CsCd4P3 (space group #123), neutral hydrogen at an interstitial site (H_i), 32 atoms per supercell, pure elements as reference by PET-OMat-S (machine-learned potential) => defect formation energy 0.37 eV
Al2Ge2O7 (space group #11), neutral missing oxygen atom (VO) (site 5 of 5), 44 atoms per supercell, pure elements as reference by PBEsol => defect formation energy 3.92 eV
ordered Si0.5Ge0.25Sn0.25 (space group #40), neutral missing tin atom (VSn), 32 atoms per supercell, pure elements as reference by PET-OMat-S (machine-learned potential) => defect formation energy 0.13 eV
MgLa2Y (space group C2/m), neutral La vacancy (13-fold site), 32-atom cell, from the pure elements by PBEsol => defect formation energy 1.78 eV